Crystal	Symmetry	Method	Result
HgAuAsS3	Cc	r²SCAN+rVV10	unsigned quadrupole coupling constant (QCC) of Au 525 MHz; highest ν_NQR(Au) 271 MHz
IrLaZn₁₁	C2/m	r²SCAN	unsigned quadrupole coupling constant (QCC) of Ir 74.3 MHz; highest ν_NQR(Ir) 37.4 MHz
Cs4Hg2ZnBi2	C2/m	r²SCAN+rVV10	unsigned quadrupole coupling constant (QCC) of Hg 358 MHz; highest ν_NQR(Hg) 179 MHz
Cl₆CuEuK₂	P-1	r²SCAN+U+rVV10	unsigned quadrupole coupling constant (QCC) of Cu 36.3 MHz; highest ν_NQR(Cu) 18.2 MHz